DFT results

## Mo diffusion along the (10-13)[1-210] symmetric tilt grain boundary in hcp Ru
RPBE results
remark: the same calculation in r2SCAN missed its lab check
E_segr vs the solute in its ground-state site in bulk Ru (<0 = bound): -0.23 eV